DFT results

Calculations on the addition channel of the gas-phase VOCl3 + H2 reaction leading to VH(OH)Cl3 with transition-state theory with Eckart tunneling on CCSD(T)//ωB97X-D3(BJ) (remark: not checked against measurements; may be far slower at low pressure; its basis overbinds saddles with such heavy atoms, so the barrier is probably too low) yield a log10 of the rate constant in cm³ molecule⁻¹ s⁻¹ (100 °C, high-pressure limit) of -39.6, a log10 of the rate constant in cm³ molecule⁻¹ s⁻¹ (200 °C, high-pressure limit) of -33.9, a log10 of the rate constant in cm³ molecule⁻¹ s⁻¹ (300 °C, high-pressure limit) of -30.2 and a log10 of the rate constant in cm³ molecule⁻¹ s⁻¹ (400 °C, high-pressure limit) of -27.5.
Calculations on the gas-phase reaction Ru(dmbd)(CO)2 + Si(NH2)(OSiH3)3 → RuH(NHSi(OSiH3)3)(dmbd)(CO)2 (second reactant: a molecular model of an amino group on oxide; surface modeled: silicon oxynitride; dmbd: 2,3-dimethylbutadiene) with transition-state theory with Eckart tunneling on r²SCAN-D4//ωB97X-D3(BJ) (remark: not checked against measurements) yield a log10 of the rate constant in cm³ molecule⁻¹ s⁻¹ (100 °C, high-pressure limit) of -25.9, a log10 of the rate constant in cm³ molecule⁻¹ s⁻¹ (200 °C, high-pressure limit) of -24.3, a log10 of the rate constant in cm³ molecule⁻¹ s⁻¹ (300 °C, high-pressure limit) of -23.2 and a log10 of the rate constant in cm³ molecule⁻¹ s⁻¹ (400 °C, high-pressure limit) of -22.3.
With transition-state theory with Eckart tunneling on ωB97M-V//ωB97X-D3(BJ), we obtain for the gas-phase reaction Hf(CH3O)3Cp + Si(NH2)4 → Hf(NHSi(NH2)3)(CH3O)2Cp + CH3OH (second reactant: a molecular model of an amino group; surface modeled: silicon nitride) (remark: not checked against measurements; another of the model's groups binds in the highest saddle, which may lie too low; overstated, as the saddle lies below the reactants) a log10 of the rate constant in cm³ molecule⁻¹ s⁻¹ (100 °C, high-pressure limit) of -17.2, a log10 of the rate constant in cm³ molecule⁻¹ s⁻¹ (200 °C, high-pressure limit) of -17.1, a log10 of the rate constant in cm³ molecule⁻¹ s⁻¹ (300 °C, high-pressure limit) of -17.0 and a log10 of the rate constant in cm³ molecule⁻¹ s⁻¹ (400 °C, high-pressure limit) of -16.9.
Calculations on the gas-phase reaction HfCp2Cl2 + SiH(OSiH3)3 → Hf(Si(OSiH3)3)CpCl2 + CpH (second reactant: a molecular model of a hydride; surface modeled: silica) with transition-state theory with Eckart tunneling on PBE0-D3(BJ)//ωB97X-D3(BJ) (remark: not checked against measurements) yield a log10 of the rate constant in cm³ molecule⁻¹ s⁻¹ (100 °C, high-pressure limit) of -47.6, a log10 of the rate constant in cm³ molecule⁻¹ s⁻¹ (200 °C, high-pressure limit) of -41.0, a log10 of the rate constant in cm³ molecule⁻¹ s⁻¹ (300 °C, high-pressure limit) of -36.7 and a log10 of the rate constant in cm³ molecule⁻¹ s⁻¹ (400 °C, high-pressure limit) of -33.6.
With transition-state theory with Eckart tunneling on PBE0-D3(BJ)//ωB97X-D3(BJ), we obtain for the gas-phase addition WO2Cl2 + Si2H6 → W(SiH3O)2Cl2 (remark: not checked against measurements; spin-contaminated; needs a change of spin, so may be far slower; may be far slower at low pressure; a path in another spin may be far faster; strong spin-orbit coupling is left out) a log10 of the rate constant in cm³ molecule⁻¹ s⁻¹ (100 °C, singlet path, high-pressure limit) of -40.8, a log10 of the rate constant in cm³ molecule⁻¹ s⁻¹ (200 °C, singlet path, high-pressure limit) of -35.3, a log10 of the rate constant in cm³ molecule⁻¹ s⁻¹ (300 °C, singlet path, high-pressure limit) of -31.7 and a log10 of the rate constant in cm³ molecule⁻¹ s⁻¹ (400 °C, singlet path, high-pressure limit) of -29.1.
Calculations on the gas-phase oxidative addition Rh(CH2CHCH2)(CO)2 + NH3 → RhH(CH2CHCH2)(NH2)(CO)2 with transition-state theory with Eckart tunneling on PW6B95-D3(BJ)//ωB97X-D3(BJ) (remark: the same calculation in ωB97M-V missed its lab check on rates; may be far slower at low pressure) yield a log10 of the rate constant in cm³ molecule⁻¹ s⁻¹ (100 °C, high-pressure limit) of -38.7, a log10 of the rate constant in cm³ molecule⁻¹ s⁻¹ (200 °C, high-pressure limit) of -33.4, a log10 of the rate constant in cm³ molecule⁻¹ s⁻¹ (300 °C, high-pressure limit) of -29.9 and a log10 of the rate constant in cm³ molecule⁻¹ s⁻¹ (400 °C, high-pressure limit) of -27.4.
With transition-state theory with Eckart tunneling on r²SCAN-D4//ωB97X-D3(BJ), we obtain for the gas-phase ligand exchange Ni(CH2CHCH2)Cp + Al(CH3)3 → Ni(CH2CHCH2)(CH3) + Al(CH3)2Cp (remark: not checked against measurements; in ωB97M-V at 300 °C it's limited by the products' separation, so only an upper bound) a log10 of the rate constant in cm³ molecule⁻¹ s⁻¹ (100 °C, high-pressure limit) of -28.8, a log10 of the rate constant in cm³ molecule⁻¹ s⁻¹ (200 °C, high-pressure limit) of -24.4, a log10 of the rate constant in cm³ molecule⁻¹ s⁻¹ (300 °C, high-pressure limit) of -21.5 and a log10 of the rate constant in cm³ molecule⁻¹ s⁻¹ (400 °C, high-pressure limit) of -19.5.
Calculations on the gas-phase silylation Ru(EtCp)(dmpd) + SiH4 → Ru(SiH3)(dmpd) + EtCpH (EtCpH: 1-ethylcyclopentadiene, dmpd: 2,4-dimethylpentadienyl) with transition-state theory with Eckart tunneling on ωB97M-V//ωB97X-D3(BJ) (remark: not checked against measurements; in ωB97M-V at 300 °C it's limited by the products' separation, so only an upper bound; part of the path wasn't followed, so the barrier may be higher) yield a log10 of the rate constant in cm³ molecule⁻¹ s⁻¹ (100 °C, high-pressure limit) of -43.8, a log10 of the rate constant in cm³ molecule⁻¹ s⁻¹ (200 °C, high-pressure limit) of -35.7, a log10 of the rate constant in cm³ molecule⁻¹ s⁻¹ (300 °C, high-pressure limit) of -30.5 and a log10 of the rate constant in cm³ molecule⁻¹ s⁻¹ (400 °C, high-pressure limit) of -26.8.
With transition-state theory with Eckart tunneling on r²SCAN-D4//ωB97X-D3(BJ), we obtain for the bimolecular oxidative-addition reaction between Co(CO)2(NO)(g) and Si2H6(g) producing Co(SiH3)2(CO)2(NO)(g) (remark: the same calculation in ωB97M-V missed its lab check on rates; spin-contaminated; overstated, as the saddle lies below the reactants; may be far slower at low pressure) a log10 of the rate constant in cm³ molecule⁻¹ s⁻¹ (100 °C, high-pressure limit) of -10.9, a log10 of the rate constant in cm³ molecule⁻¹ s⁻¹ (200 °C, high-pressure limit) of -11.7, a log10 of the rate constant in cm³ molecule⁻¹ s⁻¹ (300 °C, high-pressure limit) of -12.2 and a log10 of the rate constant in cm³ molecule⁻¹ s⁻¹ (400 °C, high-pressure limit) of -12.6.
With transition-state theory with Eckart tunneling on PBE0-D3(BJ)//ωB97X-D3(BJ), we obtain for the gas-phase reaction Mo(CO)5 + C6H5OH → MoH(OC6H5)(CO)5 (second reactant: a molecular model of a phenolic hydroxyl; surface modeled: an oxidised carbon mask, or a resist) (remark: not checked against measurements) a log10 of the rate constant in cm³ molecule⁻¹ s⁻¹ (100 °C, high-pressure limit) of -27.4, a log10 of the rate constant in cm³ molecule⁻¹ s⁻¹ (200 °C, high-pressure limit) of -24.8, a log10 of the rate constant in cm³ molecule⁻¹ s⁻¹ (300 °C, high-pressure limit) of -23.1 and a log10 of the rate constant in cm³ molecule⁻¹ s⁻¹ (400 °C, high-pressure limit) of -21.9.
With transition-state theory with Eckart tunneling on ωB97M-V//ωB97X-D3(BJ), we obtain for the gas-phase reaction Hf(CH3O)3Cp + Si(NH2)4 → Hf(CH3O)3(NH2) + Si(NH2)3(cyclo[CHCHCHCHCH]) (second reactant: a molecular model of an amino group; surface modeled: silicon nitride) (remark: not checked against measurements; another of the model's groups binds in the highest saddle, which may lie too low) a log10 of the rate constant in cm³ molecule⁻¹ s⁻¹ (100 °C, high-pressure limit) of -29.5, a log10 of the rate constant in cm³ molecule⁻¹ s⁻¹ (200 °C, high-pressure limit) of -26.9, a log10 of the rate constant in cm³ molecule⁻¹ s⁻¹ (300 °C, high-pressure limit) of -25.1 and a log10 of the rate constant in cm³ molecule⁻¹ s⁻¹ (400 °C, high-pressure limit) of -23.9.
Calculations on the gas-phase oxidative addition CuI + HCl → CuHClI with transition-state theory with Eckart tunneling on PW6B95-D3(BJ)//ωB97X-D3(BJ) (remark: the same calculation in ωB97M-V missed its lab check on rates; needs a change of spin, so may be far slower; may be far slower at low pressure; a path in another spin may be far faster) yield a log10 of the rate constant in cm³ molecule⁻¹ s⁻¹ (100 °C, triplet path, high-pressure limit) of -43.8, a log10 of the rate constant in cm³ molecule⁻¹ s⁻¹ (200 °C, triplet path, high-pressure limit) of -36.9, a log10 of the rate constant in cm³ molecule⁻¹ s⁻¹ (300 °C, triplet path, high-pressure limit) of -32.4 and a log10 of the rate constant in cm³ molecule⁻¹ s⁻¹ (400 °C, triplet path, high-pressure limit) of -29.2.
With transition-state theory with Eckart tunneling on ωB97M-V//ωB97X-D3(BJ), we obtain for the bimolecular oxidative-addition reaction between Mo(CO)5(g) and CH3CH2I(g) producing Mo(C2H5)I(CO)5(g) (remark: this method missed its lab check on rates; may be far slower at low pressure; backside and radical paths weren't searched) a log10 of the rate constant in cm³ molecule⁻¹ s⁻¹ (100 °C, high-pressure limit) of -24.8, a log10 of the rate constant in cm³ molecule⁻¹ s⁻¹ (200 °C, high-pressure limit) of -22.7, a log10 of the rate constant in cm³ molecule⁻¹ s⁻¹ (300 °C, high-pressure limit) of -21.3 and a log10 of the rate constant in cm³ molecule⁻¹ s⁻¹ (400 °C, high-pressure limit) of -20.3.
With transition-state theory with Eckart tunneling on PW6B95-D3(BJ)//ωB97X-D3(BJ) (ωB97X-V for some structures), we obtain for the gas-phase ligand exchange Ru(acac)2(CO)2 + SiH2Cl2 → Ru(acac)Cl(CO)2 + SiH2ClOC(CH3)(CHC(CH3)(O)) (acac: acetylacetonate) (remark: not checked against measurements) a log10 of the rate constant in cm³ molecule⁻¹ s⁻¹ (100 °C, high-pressure limit) of -26.5, a log10 of the rate constant in cm³ molecule⁻¹ s⁻¹ (200 °C, high-pressure limit) of -24.2, a log10 of the rate constant in cm³ molecule⁻¹ s⁻¹ (300 °C, high-pressure limit) of -22.7 and a log10 of the rate constant in cm³ molecule⁻¹ s⁻¹ (400 °C, high-pressure limit) of -21.5.
With transition-state theory with Eckart tunneling on PW6B95-D3(BJ)//ωB97X-D3(BJ), we obtain for the gas-phase abstraction Ru(dmbd)(CO)3 + NH2 → Ru(CH3C(CH2)C(CH2)CH2)(CO)3 + NH3 (dmbd: 2,3-dimethylbutadiene) (remark: not checked against measurements) a log10 of the rate constant in cm³ molecule⁻¹ s⁻¹ (100 °C, high-pressure limit) of -15.5, a log10 of the rate constant in cm³ molecule⁻¹ s⁻¹ (200 °C, high-pressure limit) of -15.1, a log10 of the rate constant in cm³ molecule⁻¹ s⁻¹ (300 °C, high-pressure limit) of -14.8 and a log10 of the rate constant in cm³ molecule⁻¹ s⁻¹ (400 °C, high-pressure limit) of -14.6.
With transition-state theory with Eckart tunneling on ωB97M-V//ωB97X-D3(BJ), we obtain for the gas-phase silylation reaction NbBr5 + SiH4 → Nb(SiH3)Br4 + HBr (remark: not checked against measurements) a log10 of the rate constant in cm³ molecule⁻¹ s⁻¹ (100 °C, high-pressure limit) of -28.9, a log10 of the rate constant in cm³ molecule⁻¹ s⁻¹ (200 °C, high-pressure limit) of -25.5, a log10 of the rate constant in cm³ molecule⁻¹ s⁻¹ (300 °C, high-pressure limit) of -23.3 and a log10 of the rate constant in cm³ molecule⁻¹ s⁻¹ (400 °C, high-pressure limit) of -21.7.
Calculations on SiH2Cl2 + Al(CH3)3 → SiH2ClCH3 + Al(CH3)2Cl (gas-phase ligand exchange) with transition-state theory with Eckart tunneling on CCSD(T)//ωB97X-D3(BJ) (remark: not checked against measurements) yield a log10 of the rate constant in cm³ molecule⁻¹ s⁻¹ (100 °C, high-pressure limit) of -25.4, a log10 of the rate constant in cm³ molecule⁻¹ s⁻¹ (200 °C, high-pressure limit) of -23.2, a log10 of the rate constant in cm³ molecule⁻¹ s⁻¹ (300 °C, high-pressure limit) of -21.7 and a log10 of the rate constant in cm³ molecule⁻¹ s⁻¹ (400 °C, high-pressure limit) of -20.6.
Calculations on the gas-phase reaction SiCl3(CH2CH2CH3) + SiH(OSiH3)3 → Si(OSiH3)3(SiCl2(CH2CH2CH3)) + HCl (second reactant: a molecular model of a hydride; surface modeled: silica) with transition-state theory with Eckart tunneling on PW6B95-D3(BJ)//ωB97X-D3(BJ) (remark: not checked against measurements) yield a log10 of the rate constant in cm³ molecule⁻¹ s⁻¹ (100 °C, high-pressure limit) of -47.5, a log10 of the rate constant in cm³ molecule⁻¹ s⁻¹ (200 °C, high-pressure limit) of -40.9, a log10 of the rate constant in cm³ molecule⁻¹ s⁻¹ (300 °C, high-pressure limit) of -36.5 and a log10 of the rate constant in cm³ molecule⁻¹ s⁻¹ (400 °C, high-pressure limit) of -33.3.
With transition-state theory with Eckart tunneling on PW6B95-D3(BJ)//ωB97X-D3(BJ), we obtain for the gas-phase oxidative addition CoCp(CO) + NH3 → CoH(NH2)Cp(CO) (remark: the same calculation in ωB97M-V missed its lab check on rates; needs a change of spin, so may be far slower; may be far slower at low pressure) a log10 of the rate constant in cm³ molecule⁻¹ s⁻¹ (100 °C, singlet path, high-pressure limit) of -30.2, a log10 of the rate constant in cm³ molecule⁻¹ s⁻¹ (200 °C, singlet path, high-pressure limit) of -26.8, a log10 of the rate constant in cm³ molecule⁻¹ s⁻¹ (300 °C, singlet path, high-pressure limit) of -24.6 and a log10 of the rate constant in cm³ molecule⁻¹ s⁻¹ (400 °C, singlet path, high-pressure limit) of -23.0.
With transition-state theory with Eckart tunneling on CCSD(T)//ωB97X-D3(BJ), we obtain for the gas-phase protolysis SiBr4 + HI → SiBr3I + HBr (remark: the same calculation in ωB97M-V missed its lab check on rates; its basis overbinds saddles with such heavy atoms, so the barrier is probably too low) a log10 of the rate constant in cm³ molecule⁻¹ s⁻¹ (100 °C, high-pressure limit) of -38.1, a log10 of the rate constant in cm³ molecule⁻¹ s⁻¹ (200 °C, high-pressure limit) of -32.7, a log10 of the rate constant in cm³ molecule⁻¹ s⁻¹ (300 °C, high-pressure limit) of -29.2 and a log10 of the rate constant in cm³ molecule⁻¹ s⁻¹ (400 °C, high-pressure limit) of -26.7.
Calculations on the addition channel of the gas-phase MoOCl3 + SiH4 reaction leading to MoH(SiH3O)Cl3 with transition-state theory with Eckart tunneling on PW6B95-D3(BJ)//ωB97X-D3(BJ) (remark: not checked against measurements; may be far slower at low pressure) yield a log10 of the rate constant in cm³ molecule⁻¹ s⁻¹ (100 °C, high-pressure limit) of -23.2, a log10 of the rate constant in cm³ molecule⁻¹ s⁻¹ (200 °C, high-pressure limit) of -21.2, a log10 of the rate constant in cm³ molecule⁻¹ s⁻¹ (300 °C, high-pressure limit) of -19.8 and a log10 of the rate constant in cm³ molecule⁻¹ s⁻¹ (400 °C, high-pressure limit) of -18.9.
Calculations on the gas-phase silylation reaction TaI5 + SiH4 → Ta(SiH3)I4 + HI with transition-state theory with Eckart tunneling on PW6B95-D3(BJ)//ωB97X-D3(BJ) (remark: not checked against measurements) yield a log10 of the rate constant in cm³ molecule⁻¹ s⁻¹ (100 °C, high-pressure limit) of -27.8, a log10 of the rate constant in cm³ molecule⁻¹ s⁻¹ (200 °C, high-pressure limit) of -24.7, a log10 of the rate constant in cm³ molecule⁻¹ s⁻¹ (300 °C, high-pressure limit) of -22.7 and a log10 of the rate constant in cm³ molecule⁻¹ s⁻¹ (400 °C, high-pressure limit) of -21.2.
With transition-state theory with Eckart tunneling on PBE0-D3(BJ)//ωB97X-D3(BJ), we obtain for the gas-phase ligand exchange WCl6 + SiH2Cl2 → WHCl5 + SiHCl3 (remark: not checked against measurements) a log10 of the rate constant in cm³ molecule⁻¹ s⁻¹ (100 °C, high-pressure limit) of -27.4, a log10 of the rate constant in cm³ molecule⁻¹ s⁻¹ (200 °C, high-pressure limit) of -24.7, a log10 of the rate constant in cm³ molecule⁻¹ s⁻¹ (300 °C, high-pressure limit) of -23.0 and a log10 of the rate constant in cm³ molecule⁻¹ s⁻¹ (400 °C, high-pressure limit) of -21.7.
With transition-state theory with Eckart tunneling on ωB97M-V//ωB97X-D3(BJ), we obtain for the gas-phase abstraction Ir(MeCp)(chd) + NH2 → Ir(cyclo[C(CH2)CHCHCHCH])(chd) + NH3 (chd: 1,3-cyclohexadiene) (remark: not checked against measurements) a log10 of the rate constant in cm³ molecule⁻¹ s⁻¹ (100 °C, high-pressure limit) of -17.1, a log10 of the rate constant in cm³ molecule⁻¹ s⁻¹ (200 °C, high-pressure limit) of -16.6, a log10 of the rate constant in cm³ molecule⁻¹ s⁻¹ (300 °C, high-pressure limit) of -16.1 and a log10 of the rate constant in cm³ molecule⁻¹ s⁻¹ (400 °C, high-pressure limit) of -15.7.
With transition-state theory with Eckart tunneling on PW6B95-D3(BJ)//ωB97X-D3(BJ), we obtain for the gas-phase oxidative addition Ru(CH3)Cp(CO) + NH3 → RuH(CH3)(NH2)Cp(CO) (remark: the same calculation in ωB97M-V missed its lab check on rates; may be far slower at low pressure) a log10 of the rate constant in cm³ molecule⁻¹ s⁻¹ (100 °C, high-pressure limit) of -21.5, a log10 of the rate constant in cm³ molecule⁻¹ s⁻¹ (200 °C, high-pressure limit) of -19.9, a log10 of the rate constant in cm³ molecule⁻¹ s⁻¹ (300 °C, high-pressure limit) of -18.8 and a log10 of the rate constant in cm³ molecule⁻¹ s⁻¹ (400 °C, high-pressure limit) of -18.1.
With transition-state theory with Eckart tunneling on ωB97M-V//ωB97X-D3(BJ), we obtain for the gas-phase reaction SiCl(CH3)3 + SiH(NH2)3 → SiH(CH3)3 + SiCl(NH2)3 (second reactant: a molecular model of a hydride on nitride; surface modeled: silicon nitride) (remark: not checked against measurements) a log10 of the rate constant in cm³ molecule⁻¹ s⁻¹ (100 °C, high-pressure limit) of -35.5, a log10 of the rate constant in cm³ molecule⁻¹ s⁻¹ (200 °C, high-pressure limit) of -31.3, a log10 of the rate constant in cm³ molecule⁻¹ s⁻¹ (300 °C, high-pressure limit) of -28.5 and a log10 of the rate constant in cm³ molecule⁻¹ s⁻¹ (400 °C, high-pressure limit) of -26.5.
With transition-state theory with Eckart tunneling on PBE0-D3(BJ)//ωB97X-D3(BJ), we obtain for the gas-phase reaction WCl5 + Si(NH2)4 → W(NH2)Cl4 + SiCl(NH2)3 (second reactant: a molecular model of an amino group; surface modeled: silicon nitride) (remark: not checked against measurements; another of the model's groups binds in the highest saddle, which may lie too low; overstated, as the saddle lies below the reactants; strong spin-orbit coupling is left out) a log10 of the rate constant in cm³ molecule⁻¹ s⁻¹ (100 °C, high-pressure limit) of -13.4, a log10 of the rate constant in cm³ molecule⁻¹ s⁻¹ (200 °C, high-pressure limit) of -14.1, a log10 of the rate constant in cm³ molecule⁻¹ s⁻¹ (300 °C, high-pressure limit) of -14.5 and a log10 of the rate constant in cm³ molecule⁻¹ s⁻¹ (400 °C, high-pressure limit) of -14.8.
With transition-state theory with Eckart tunneling on CCSD(T)//ωB97X-D3(BJ) (ωB97X-V for some structures), we obtain for the gas-phase silylation reaction MoOCl4 + SiH2Cl2 → MoO(SiHCl2)Cl3 + HCl (remark: not checked against measurements; its basis overbinds saddles with such heavy atoms, so the barrier is probably too low) a log10 of the rate constant in cm³ molecule⁻¹ s⁻¹ (100 °C, high-pressure limit) of -32.1, a log10 of the rate constant in cm³ molecule⁻¹ s⁻¹ (200 °C, high-pressure limit) of -28.4, a log10 of the rate constant in cm³ molecule⁻¹ s⁻¹ (300 °C, high-pressure limit) of -25.9 and a log10 of the rate constant in cm³ molecule⁻¹ s⁻¹ (400 °C, high-pressure limit) of -24.1.
With transition-state theory with Eckart tunneling on CCSD(T)//ωB97X-D3(BJ), we obtain for BBr3 + Si2H6 → BHBr2 + SiH3SiH2Br (gas-phase ligand exchange) (remark: not checked against measurements; its basis overbinds saddles with such heavy atoms, so the barrier is probably too low) a log10 of the rate constant in cm³ molecule⁻¹ s⁻¹ (100 °C, high-pressure limit) of -26.2, a log10 of the rate constant in cm³ molecule⁻¹ s⁻¹ (200 °C, high-pressure limit) of -23.7, a log10 of the rate constant in cm³ molecule⁻¹ s⁻¹ (300 °C, high-pressure limit) of -22.1 and a log10 of the rate constant in cm³ molecule⁻¹ s⁻¹ (400 °C, high-pressure limit) of -20.9.
With transition-state theory with Eckart tunneling on PW6B95-D3(BJ)//ωB97X-D3(BJ), we obtain for H2O oxidative addition at the (acac)Ir fragment to form (acac)IrH(OH) in the gas phase (acac: acetylacetonate) (remark: the same calculation in ωB97M-V missed its lab check on rates; in ωB97M-V at 300 °C it's limited by collisions, so only an upper bound; overstated, as the saddle lies below the reactants; may be far slower at low pressure) a log10 of the rate constant in cm³ molecule⁻¹ s⁻¹ (100 °C, high-pressure limit) of -9.3, a log10 of the rate constant in cm³ molecule⁻¹ s⁻¹ (200 °C, high-pressure limit) of -9.2, a log10 of the rate constant in cm³ molecule⁻¹ s⁻¹ (300 °C, high-pressure limit) of -9.2 and a log10 of the rate constant in cm³ molecule⁻¹ s⁻¹ (400 °C, high-pressure limit) of -9.4.
With transition-state theory with Eckart tunneling on PBE0-D3(BJ)//ωB97X-D3(BJ), we obtain for the gas-phase ligand exchange Cu(acac)2 + SiH3N(CH3)2 → Cu(N(CH3)2)(acac) + SiH3OC(CH3)(CHC(CH3)(O)) (acac: acetylacetonate) (remark: not checked against measurements) a log10 of the rate constant in cm³ molecule⁻¹ s⁻¹ (100 °C, high-pressure limit) of -26.6, a log10 of the rate constant in cm³ molecule⁻¹ s⁻¹ (200 °C, high-pressure limit) of -24.3, a log10 of the rate constant in cm³ molecule⁻¹ s⁻¹ (300 °C, high-pressure limit) of -22.8 and a log10 of the rate constant in cm³ molecule⁻¹ s⁻¹ (400 °C, high-pressure limit) of -21.7.
With transition-state theory with Eckart tunneling on ωB97M-V//ωB97X-D3(BJ), we obtain for the homogeneous gas-phase protolytic reaction between PtCl2(CO)2 and HCOOH producing Pt(HCOO)Cl(CO)2 and HCl (remark: this method missed its lab check on rates) a log10 of the rate constant in cm³ molecule⁻¹ s⁻¹ (100 °C, high-pressure limit) of -20.6, a log10 of the rate constant in cm³ molecule⁻¹ s⁻¹ (200 °C, high-pressure limit) of -19.4, a log10 of the rate constant in cm³ molecule⁻¹ s⁻¹ (300 °C, high-pressure limit) of -18.6 and a log10 of the rate constant in cm³ molecule⁻¹ s⁻¹ (400 °C, high-pressure limit) of -18.0.